Simulation summary

* rock-salt hafnium carbide, (001) biaxial strain, ε_∥ = -3%, ε_⊥ = 0: GGA-PBE mean distance to the closest neighbouring atom 2.256 Å, minimum first-shell coordination distance d_min of C 2.256 Å, maximum distance from C to its first-shell neighbors 2.326 Å
* WTi3Si4 in Pmm2: GGA-PBE volume per atom 14.9 Å³/atom
* HfZrO4 in P-4m2, +0.8% biaxial strain in the (110) plane: GGA-PBE calculated direct gap E_g,dir 4.323 eV
* Ti8CN3 in P2/m, no. 10, at 3 gigapascals: r2SCAN meta-GGA N(E) within ~0.4 eV of E_F 0.486 states/eV per atom
* FePb2 in Pnnm, no. 58, at the lattice parameters of FeSb2: GGA-PBEsol mean distance to the closest neighbouring atom 2.470 Å, average distance from the Pb site to its 3 nearest neighbors 2.497 Å
* SnGeTe2 in R-3m: GGA-PBE calculated E_g 0.25 eV
* ScGa4Al3N8 in Pm, no. 6: mBJ directional harmonic mean hole mass ⟨1/m_h*⟩⁻¹ 0.855 m_0
* LiZnSn2 in P-3m1, no. 164: GGA-PBE heat of formation -0.08 eV/atom
* PbFe2TiO6 in R3, no. 146: GGA-PBEsol (remark: doubtful) electron effective mass m* 4.87 m_0
* Li2PbNb2O7 in I4/mmm, no. 139: SevenNet-l3i5 (machine-learned potential) lowest zone-center optical phonon frequency (negative if imaginary) -160.8 cm-1
* hexagonal BaVSe3, NM calculation: MS2 N(E) within ~0.2 eV of E_F 0.586 states/eV per atom
* Nb3B4 in Immm, no. 71, under biaxial strain of -3% in the (001) plane: PW91 N(E) within ~0.2 eV of E_F 0.291 states/eV per atom
* In2SeS, sheet, +1% in-plane uniaxial strain perpendicular to the shortest lattice vector: MACE-MPA-0 (machine-learned potential) (remark: without LO-TO splitting) highest Γ-point phonon frequency 264 cm-1
* LuGa2AlO6 in Cm, no. 8, under biaxial strain of +1.5% in the (001) plane: HSE06@PBE calculated direct gap E_g,dir 4.440 eV
* In5GaNAs5 in P3m1, no. 156: HSEsol calculated E_g 0.00 eV
* HfSiC2 in P3m1, no. 156, under biaxial strain of -1% in the (11-20) plane: HSE06 hybrid DFT calculated direct gap E_g,dir 1.635 eV